Simulation summary

With transition-state theory on r2SCAN+rVV10, we obtain for the reaction Si3H8(g) → SiH(SiH3)2* + H* (dissociative adsorption) at the two atoms of one dimer (bare Ge and bare Ge) on clean silicon (001) surface with a 2×1 reconstruction (periodic surface cell, 2.36 nm²) (remark: this method missed its lab check on barriers) a log10 of the rate constant of crossing the barrier in s⁻¹ (from the adsorbed state, 800 °C) of 9.9 and a log10 of the rate constant of crossing the barrier in s⁻¹ (from the adsorbed state, 1000 °C) of 10.1.
With transition-state theory on rev-vdW-DF2//r2SCAN+rVV10, we obtain for the etch step *AlCl2 + *Cl → AlCl3(g) (the Al is an adatom, and takes Cl from the terrace) on Al(111) with a terrace Cl density of 5.4 per nm² (1.10 nm^2 surface supercell) (remark: not checked against measurements; the products lie above the transition state) a log10 of the rate constant of crossing the barrier in s⁻¹ (25 °C) of 10.6, a log10 of the rate constant of crossing the barrier in s⁻¹ (250 °C) of 11.4 and a log10 of the rate constant of crossing the barrier in s⁻¹ (600 °C) of 11.8.
Calculations on the reaction N-H* + N-SiCl3* → (N)2SiCl2* + HCl (later ligand exchange; following N-H* + SiCl4 → N-SiCl3* + HCl; the grafted Si is bonded to one NH of the surface) on β-Si3N4(0001) terminated with 6.0 NH2 and 6.0 NH groups per nm² (periodic surface cell, 1.50 nm²) with transition-state theory on RPBE//r2SCAN+rVV10 (remark: r2SCAN+rVV10 missed its lab check on barriers) yield a log10 of the rate constant of crossing the barrier in s⁻¹ (100 °C) of -21.1, a log10 of the rate constant of crossing the barrier in s⁻¹ (200 °C) of -14.1, a log10 of the rate constant of crossing the barrier in s⁻¹ (300 °C) of -9.6 and a log10 of the rate constant of crossing the barrier in s⁻¹ (400 °C) of -6.4.
Calculations on the reaction As (adatom) + Si (top layer) → As (top layer) + Si (adatom) (an adatom's exchange into the top layer) on clean Si0.5Ge0.5(001)-(2×1) surface of a layer commensurate with the silicon lattice (−2.0% in-plane strain) (periodic surface cell, 2.36 nm²) with transition-state theory on RPBE//r2SCAN+rVV10 (remark: not checked against measurements; one random arrangement of the alloy) yield a log10 of the rate constant of crossing the barrier in s⁻¹ (400 °C) of 6.1, a log10 of the rate constant of crossing the barrier in s⁻¹ (600 °C) of 7.7, a log10 of the rate constant of crossing the barrier in s⁻¹ (800 °C) of 8.7 and a log10 of the rate constant of crossing the barrier in s⁻¹ (1000 °C) of 9.4.
Calculations on the reaction GeCl2(g) + Cl* → GeCl3* (insertion in a surface bond) at a surface Si atom on Si(110)-Cl surface (periodic surface cell, 1.25 nm²) with transition-state theory on HSE06-D3(BJ)//r2SCAN+rVV10 with a CCSD(T) cluster correction (remark: not checked against measurements; includes the strain of a crowded layer) yield a log10 of the rate constant of crossing the barrier in s⁻¹ (from the adsorbed state, 800 °C) of 1.3 and a log10 of the rate constant of crossing the barrier in s⁻¹ (from the adsorbed state, 1000 °C) of 3.0.
Calculations on the etch step *MoO2 + *O → MoO3(g) (the Mo is an adatom, and takes O from the terrace) on Mo(110) with a terrace O density of 8.0 per nm² (1.12 nm^2 surface supercell) with transition-state theory on r2SCAN+rVV10 (remark: not checked against measurements; a higher saddle may lie on the way; the products lie above the transition state; the saddle may be that of another motion) yield a log10 of the rate constant of crossing the barrier in s⁻¹ (25 °C) of 2.6, a log10 of the rate constant of crossing the barrier in s⁻¹ (250 °C) of 6.9 and a log10 of the rate constant of crossing the barrier in s⁻¹ (600 °C) of 9.2.
Calculations on the etch step *OH + *OH → *O + H2O(g) (H2O forming from OH and a neighbouring OH; once the site has reacted with 2 HCl) on clean α-Al2O3(0001) surface (1.37 nm^2 surface supercell) with transition-state theory on HSE06-D3(BJ)//r2SCAN+rVV10 (remark: not checked against measurements; the initial surface may have a lower form; the products lie above the transition state) yield a log10 of the rate constant of crossing the barrier in s⁻¹ (25 °C) of -11.6, a log10 of the rate constant of crossing the barrier in s⁻¹ (250 °C) of -0.7 and a log10 of the rate constant of crossing the barrier in s⁻¹ (600 °C) of 5.1.
With transition-state theory on RPBE//r2SCAN+rVV10, we obtain for the etch step *AgCl + *Cl → AgCl2(g) (the Ag is an adatom, and takes Cl from the terrace) on Ag(111) with a terrace Cl density of 0.9 per nm² (1.15 nm^2 surface supercell) (remark: not checked against measurements; the products lie above the transition state; the saddle may be that of another motion) a log10 of the rate constant of crossing the barrier in s⁻¹ (25 °C) of 11.6, a log10 of the rate constant of crossing the barrier in s⁻¹ (250 °C) of 12.0 and a log10 of the rate constant of crossing the barrier in s⁻¹ (600 °C) of 12.2.